When the (11-20) surface of CuAl3 [R-3m] (5.6 Å film) is calculated with EAM (force field), the surface energy per unit area is 1.17 J/m^2.
We ran DFT (PBEsol) on Y3AuZn2Ga3 [P-62m] and found that its V/N is 19.4 Å³ per atom.
We ran hybrid DFT (HSE06) on Al$_{6}$SO$_{2}$Se$_{6}$ [Imm2] and found that its average distance from O to its 2 nearest neighbors is 1.694 Å.
We ran DFT (r2SCAN) on K2NiF4-type Ca2SiO4 [I4/mmm] and found that its E$_{form}$ is -3.17 eV per atom. As measured, Ca2SiO4 (β (larnite), P21/c) has a formation enthalpy of -2307 kJ/mol (298 K).
We ran MACE-MPA-0 (machine-learned potential) on a neutral cobalt monovacancy ($\mathrm{V_{Co}}$) in tantalum cobalt aluminum antimonide (Ta$_{2}$Co$_{2}$AlSb) [I$\bar{4}$2d] (vs. pure elements, 24 atoms/cell) and found that its ΔE$_{f}$ is 1.83 eV.
When the (110) face of MoCu intermetallic [P4/mmm] (3.6 Å slab) is calculated with HISS (remark: doubtful: it includes the strain energy of another functional's geometry), the surface energy per unit area is 1.96 J/m^2.
We ran DFT (r2SCAN) on the (010) face of Sc$_{6}$IrAg$_{5}$ intermetallic [Cmmm] (21.4 Å slab) and found that its WF is 3.71 eV.
When a neutral molybdenum monovacancy ($\mathrm{V_{Mo}}$) (site 3 of 3) in Nb$_{6}$Mo$_{5}$Al intermetallic [C2/m] (24 atoms/cell) is calculated with MS2, the near-Fermi-level density of states (DOS, window half-width ≈ 0.4 eV) is 0.717 states/eV per atom.
We ran DFT-LDA on BaSiF$_{6}$ [Fm$\bar{3}$m] (remark: doubtful: it includes the strain energy of another functional's geometry) and found that its E$_{form}$ is -3.72 eV per atom. As measured, BaSiF6 (R-3m) has a formation enthalpy of -677.42 kcal/mol.
We ran DFT (r2SCAN) on the Sc$_{3}$Te$_{2}$Se$_{2}$(110) surface [C2/m] (11.1 Å slab) and found that its near-Fermi-level density of states (DOS, window half-width ≈ 0.2 eV) is 0.304 states/eV per atom.
When Mg$_{3}$Sc$_{4}$ intermetallic [Fmmm] is calculated with DFT (PBEsol), the V/N is 23.1 Å³ per atom.
We ran hybrid DFT (HSE06) on the (110) surface of Pt8Sb [I4/mmm] (11.9 Å film) and found that its near-Fermi-level density of states (DOS, window half-width ≈ 0.2 eV) is 0.790 states/eV per atom.
We ran DFT (r2SCAN) on the (001) face of lithium tin fluoride (Li$_{2}$SnF$_{6}$) [P4$_{2}$/mnm] (9.2 Å slab) and found that its ionization energy is 9.20 eV.
When zirconium niobium nickel phosphide (ZrNbNiP) [P2$_{1}$/m] is calculated with HISS, the theoretical energy band gap is 0.00 eV.
When the (010) surface of Ti2Cu3Al [Cmmm] (19.0 Å film) is calculated with DFT (r2SCAN), the avg. NN distance r$_{NN}$ is 2.548 Å, the slab thickness d between the centres of the outermost atoms is 17.20 Å and the closest atom–atom distance is 2.466 Å.
We ran HISS on Sc$_{4}$AsTe$_{2}$Se$_{2}$ [C2/m] and found that its near-Fermi-level density of states (DOS, window half-width ≈ 0.4 eV) is 0.286 states/eV per atom and its alloy formation enthalpy from the I4/m parent compounds Sc$_{4}$AsSe$_{4}$ and Sc$_{4}$AsTe$_{4}$ is 24.80 meV/atom.
When I substituting for Se in Cu3SbSe4 [P-43m] (1 in 16) is calculated with DFT (PBEsol), the near-Fermi-level density of states (DOS, window half-width ≈ 0.4 eV) is 0.442 states/eV per atom.
When strontium iridium germanide (Sr$_{2}$IrGe) [R3m] is calculated with DFT (PBEsol), the c$_{33}$ is 30.73 GPa, the c$_{44}$ is 3.25 GPa and the polycrystalline Poisson's ratio ν (Hill average) is 0.343.
When a neutral oxygen self-interstitial ($\mathrm{O_{i}}$) in barium scandium niobium oxide (Ba$_{4}$ScNb$_{3}$O$_{12}$) [Im$\bar{3}$m] (vs. pure elements, 40 atoms/cell) is calculated with hybrid DFT (HSE06) (remark: doubtful: it includes the strain energy of another functional's geometry), the ΔE$_{f}$ is -1.37 eV.
We ran DFT (r2SCAN) on a germanium-for-aluminum substitution ($\mathrm{Ge_{Al}}$) (site 1 of 2) in TiPd$_{4}$Al$_{3}$ intermetallic [R$\bar{3}$m] (1 of 12 replaced) and found that its near-Fermi-level density of states (DOS, window half-width ≈ 0.4 eV) is 0.489 states/eV per atom.
We ran WC on SrLaCuTe3 [P21/m] and found that its theoretical energy band gap is 0.46 eV.
When a neutral H interstitial in Mo12Ir2PtAl [Pmm2] (32-atom cell, from the pure elements) is calculated with MS-PBEl (remark: doubtful: it includes the strain energy of another functional's geometry), the ΔE$_{f}$ is 0.55 eV.
We ran DD-PBE0 on a neutral aluminum monovacancy ($\mathrm{V_{Al}}$) in tin aluminum oxide (SnAl$_{2}$O$_{4}$) [Ama2] (42 atoms/cell) and found that its theoretical E$_{gap}$ (HOMO-LUMO) is 2.556 eV, its net spin magnetization integrated over the cell is 1 μ_B and its largest local magnetic moment (spin contribution) is 0.183 μ_B.
When the (100) face of Rh$_{2}$Pd intermetallic [I4/mmm] (5.4 Å slab) is calculated with DFT (PBEsol), the surface energy per unit area is 2.58 J/m^2.
We ran GLLB-SC on cesium copper sulfide (CsCuS$_{4}$) [P2$_{1}$2$_{1}$2$_{1}$] and found that its theoretical widest DOS gap near the Fermi level E$_{F}$ is 3.310 eV and its theoretical E$_{gap}$ (HOMO-LUMO) is 3.310 eV.
We ran DFT-LDA on the (10$\bar{1}$0) face of Y$_{3}$RhPd$_{2}$Sn$_{3}$ intermetallic [P$\bar{6}$2m] (19.5 Å slab) (remark: doubtful: it includes the strain energy of another functional's geometry) and found that its surface energy per unit area is 1.62 J/m^2.
When the (110) face of Ti$_{2}$CoZn intermetallic [P4/mmm] (6.3 Å slab) is calculated with DFT (r2SCAN), the WF is 4.29 eV.
When the (100) face of Ca$_{6}$ZnAl intermetallic [I4/mmm] (5.3 Å slab) is calculated with PET-OMat-S (machine-learned potential), the surface energy per unit area is 0.47 J/m^2.
When Al$_{2}$B$_{4}$PAs$_{5}$ [Cm] is calculated with DFT (r2SCAN), the theoretical widest DOS gap near the Fermi level E$_{F}$ is 0.784 eV and the theoretical E$_{gap}$ (HOMO-LUMO) is 0.784 eV.
We ran DFT (r2SCAN) on the (100) face of Ir$_{8}$Rh intermetallic [I4/mmm] (12.2 Å slab) and found that its avg. NN distance r$_{NN}$ is 2.632 Å, its slab thickness d between the centres of the outermost atoms is 10.60 Å and its closest atom–atom distance is 2.589 Å.
When Cu$_{3}$AgBr$_{2}$Cl$_{6}$ [Cm] is calculated with r2SCAN+D3(BJ), the V/N is 23.1 Å³ per atom.
When Se substituting for Mg (6-fold site) in Mg2SiO4 [Cmc21] (1 in 20) is calculated with DFT (r2SCAN), the ΔE$_{sub}$ is 8.69 eV.